First-principles data

C₄NbSi₃ [No. 6]
functional: GFN1-xTB (tight binding)
density of states within about 0.4 eV of the Fermi level: 0.439 states/eV per atom

Ni5Ge3 [P63/mcm]
functional: SOGGA
density of states within about 0.4 eV of the Fermi level: 0.423 states/eV per atom

WTiMo2S8 [Pmm2], neutral S vacancy (next to 2 Mo and 1 W), 24-atom cell
functional: OFR2
density of states within about 0.4 eV of the Fermi level: 0.369 states/eV per atom

cadmium selenide [No. 225], Fe dopant on a Cd site, on 1 of 16 sublattice sites
functional: DFT-r2SCAN
density of states within about 0.4 eV of the Fermi level: 0.184 states/eV per atom
spin polarisation near the Fermi level: -74.40 %
net spin moment of the cell: 4.679 μB
largest spin moment on one atom: 3.703 μB

AgCa₆RhSr₂ [No. 225]
functional: DFT-r2SCAN
density of states within about 0.4 eV of the Fermi level: 0.754 states/eV per atom

3R-lithium titanium disulfide [No. 166], Br dopant on a S site, Br doping level: 5.56%
functional: DFT-r2SCAN
density of states within about 0.4 eV of the Fermi level: 0.473 states/eV per atom

Sr4Mg3 [P6/mmm], neutral Sr vacancy (8-fold site), 42-atom cell
functional: DFT-r2SCAN
density of states within about 0.4 eV of the Fermi level: 1.003 states/eV per atom

TaNi6Ga [P4/mmm], neutral Ta vacancy, 32-atom cell
functional: DFT-r2SCAN
density of states within about 0.4 eV of the Fermi level: 0.650 states/eV per atom
spin polarisation near the Fermi level: -34.99 %
net spin moment of the cell: 3.249 μB
largest spin moment on one atom: 0.230 μB